Calculated properties

HSE06 run on wurtzite AlN [P63mc], C on N's site next to S on N's site, charge +1, spin 1/2, about Cs symmetry, nucleus: Al with 3 N at 1.88 to 1.90 Å and 1 C at 1.94 Å, 1.94 Å from the atom with the most spin, mean of 2 alike (remark: the isotropic part lacks core polarization) finished: a_iso(²⁷Al) = -27.0 MHz, ²⁷Al anisotropic hyperfine constant b (A∥ = a + 2b) = 0.44 MHz
PBEsol on HSE06 geometries run on alpha-Al2O3, silicon-nitrogen pair (SiAl–NO), charge +1, spin 1/2, about C1 symmetry, nucleus: Al with 5 O at 1.82 to 1.99 Å and 1 N at 2.16 Å, 2.16 Å from the atom with the most spin (remark: the isotropic part lacks core polarization) finished: a_iso(²⁷Al) = 4.01 MHz, ²⁷Al anisotropic hyperfine constant b (A∥ = a + 2b) = 3.26 MHz
HSE06 run on GaN, manganese-aluminum pair (MnGa–AlGa), charge -1, spin 5/2, about C1 symmetry, nucleus: Al with 4 N at 1.85 to 1.91 Å, part of the defect, 3.18 Å from the atom with the most spin (remark: the isotropic part lacks core polarization) finished: a_iso(²⁷Al) = 2.43 MHz, ²⁷Al anisotropic hyperfine constant b (A∥ = a + 2b) = 0.57 MHz
DD-PBE0 on HSE06 geometries run on ordered Hf0.5Zr0.5O2 [Pc, No. 7], titanium-aluminum pair (TiHf–AlHf), polar orthorhombic phase, Hf and Zr in alternate (001) planes, charge -2, spin 1/2, about C1 symmetry, nucleus: Al with 6 O at 1.89 to 2.10 Å, part of the defect, 3.61 Å from the atom with the most spin (remark: the isotropic part lacks core polarization) finished: a_iso(²⁷Al) = 0.44 MHz, ²⁷Al anisotropic hyperfine constant b (A∥ = a + 2b) = 0.46 MHz